Rb₂AgPS₄ [P1̄, no. 2] was studied in r2SCAN + SOC, where its valence-band spin-splitting energy equals 0.00 meV, its valence-band spin-splitting constant equals 0.00 eV Å, its spin splitting Δ_CB equals 0.00 meV and its conduction-band spin-splitting constant α equals 0.00 eV Å. C₁₁H₇NO₆ [P1̄, no. 2] was studied in r2SCAN + SOC, where its valence-band spin-splitting energy equals 0.00 meV, its valence-band spin-splitting constant equals 0.00 eV Å, its spin splitting Δ_CB equals 0.00 meV and its conduction-band spin-splitting constant α equals 0.00 eV Å.